Computed values

formula & symmetry & system & method & remark & result & experiment \\
\hline
CaFe2SiP & I4mm & - & r²SCAN-L & - & electronic density of states near the Fermi level (within about 0.2 eV) 0.791 states/eV per atom & - \\
RbCeS2 & R-3m & - & DFT-PBEsol & without LO-TO splitting & maximum zone-center phonon frequency (no LO-TO splitting) 243 1/cm & - \\
ZrTi2S3Se3 & P3m1 & - & DFT (LDA) & - & electronic density of states near the Fermi level (within about 0.2 eV) 0.213 states/eV per atom & - \\
CsCl-type AlPt & - & - & PET-OMAD-S (machine-learned potential) & - & volume 14.3 A^3/atom & - \\
NaTe & P6_3/mmc & - & DFT-r2SCAN & - & formation energy from the elements -0.85 eV per atom & NaTe (phase not stated): formation enthalpy = -173.3 kJ/mol \\
Sr2Ca2SbBiO & I4mm & -1% uniaxial strain along [001] & DFT-PBEsol & doubtful & average high-frequency dielectric constant 9.588; orientationally averaged refractive index in the long-wavelength limit 3.096 & - \\
Ba2HfO4 & Pbam & - & DFT-HSE06 & - & calculated minimum direct band gap 4.492 eV & - \\
Zn3SSeTe & Cm & - & DFT-r2SCAN & - & static εr 9.8 & - \\
In3GaPAs3 & R3m & - & DFT-PBEsol & - & bulk modulus B0 60 GPa & - \\
stannite Cu2HgSiTe4 & I-42m & +1% biaxial strain in the (110) plane & PET-MAD-S 1.6+D3(BJ) (machine-learned potential) & - & wavenumber of the lowest-lying optical phonon at the Brillouin zone centre (negative if imaginary) 37.99 1/cm & - \\
GeSiC & P3m1 & -1% uniaxial strain along [0001] & DFT (LDA) & - & electronic density of states near the Fermi level (within about 0.2 eV) 0.188 states/eV per atom & - \\
Heusler TiRu2Al & Fm-3m & - & DFT-r2SCAN & - & electronic density of states near the Fermi level (within about 0.4 eV) 0.792 states/eV per atom; highest zone-center phonon frequency of the computed cell 330.2 1/cm & - \\